Computed values

[DFT (r2SCAN)] BIn₂N₃ in P3m1, #156: CBM effective mass = 0.10 m₀
[LDA+U] BaSrTi₂O₆ (BST 50/50) in Pm, #6, uniaxially strained by +3% along [100], zero transverse strain (remark: doubtful): hole conductivity effective mass (directional harmonic mean) = 1.259 m₀
[DFT-PBEsol] In3O4Br in P4/mmm: enthalpy of formation = -1.25 eV per atom
[DFT-PBEsol] AgNiAsCl in R3m: mean atomic volume = 17.3 Å3/atom
[DFT-PBEsol] TiWMoSi6 in Fmm2: density = 6.784 g/cm^3, mean nearest-neighbour (NN) spacing = 2.610 angstrom, unit-cell parameter a = 4.539 angstrom, length of lattice vector b = 7.895 angstrom, c = 13.56 angstrom, Ti-site bond length averaged over the 10 nearest neighbours = 2.620 angstrom
[PET-MAD-S 1.6 (machine-learned potential)] Ag4Cu3In3 in Amm2, at 10 GPa: mean atomic volume = 15.7 Å3/atom
[MACE-MPA-0 (machine-learned potential)] LuS₂Tl in R-3m, #166, under uniaxial strain of -1% in the [0001] direction: strain energy per atom = 0.582 meV/atom, applied uniaxial stress (σ > 0 for tension) = -0.737 GPa
[PET-OMAD-S (machine-learned potential)] Ge₂SiTi₃ in P6₃/mmc, #194: mean atomic volume = 16.7 Å3/atom
[hybrid DFT (HSE06)] Br₆CdCs₂Pb in Fm-3m, #225, (001)-plane biaxial strain: +1%: computed min. direct gap = 3.481 eV
[PET-OMAD-S (machine-learned potential)] AlInSb₂ in P-4m2, #115, uniaxially strained by +1.5% along [001], zero transverse strain (remark: without LO-TO splitting): highest Γ-point phonon frequency = 298 cm⁻¹
[PET-MAD-S 1.6 (machine-learned potential)] CHf₂Mo₂N₃ in P-6m2, #187, uniaxially strained by +3% along [11-20], zero transverse strain: strain energy per atom = 13.48 meV/atom, applied uniaxial stress (σ > 0 for tension) = 12.38 GPa
[DFT (r2SCAN)] HgIn₄MgS₈ in F-43m, #216, (110)-plane biaxial strain: +3%: hole conductivity effective mass (directional harmonic mean) = 0.985 m₀, strain energy per atom = 15.77 meV/atom, mean in-plane stress (negative in compression) = 3.568 GPa